Computed values

With PBEsol ΔSCF on r²SCAN+rVV10 geometries, we obtain for a surface O atom (bonded to H and Si, and to Sr of the adsorbate; 0.1 Å above the adsorbate-free surface's top heavy atom; one of 2 alike) beside intact adsorbed SrCp2 on α-cristobalite SiO₂ (101) with silanol number α_OH = 4.9 nm⁻² (single silanols) (adsorption density 0.61 nm⁻²) (remark: its lab check passed, but had no case like this) a binding energy E_b of the oxygen 1s level with respect to the vacuum level of the surface without adsorbates (calibrated to one measured line) of 538.59 eV and a XPS chemical shift of O 1s from the substrate component of 0.65 eV.
With HSE06 ΔSCF on r²SCAN+rVV10 geometries, we obtain for a surface O atom (bonded to 2 Hf, and to Hf of the adsorbate; accepting an H bond from O; 0.2 Å below the adsorbate-free surface's top heavy atom) beside intact adsorbed Hf(NMe2)4 on hydroxylated monoclinic HfO₂(001) surface (7.6 bridging OH/nm²) (adsorption density 0.95 nm⁻²) (remark: its lab check passed, but had no case like this; at best metastable, as a reacted form is lower) a binding energy E_b of the oxygen 1s level with respect to the vacuum level of the surface without adsorbates (calibrated to one measured line) of 535.30 eV and a XPS chemical shift of O 1s from the substrate component of -0.01 eV.
With HSE06 ΔSCF on r²SCAN+rVV10 geometries, we obtain for an O atom (in C5H7O2; bonded to C, and to Al of the surface; accepting an H bond from O; one of 2 alike) of reacted acetylacetone (enol) (split into C5H7O2 (on Al) and H (on O)) on bare α-Al2O3(1-102) (coverage 0.82 per nm²) (remark: other products may be lower) a binding energy E_b of the oxygen 1s level with respect to the vacuum level of the surface without adsorbates (calibrated to one measured line) of 536.91 eV and a XPS chemical shift of O 1s from the substrate component of 1.00 eV.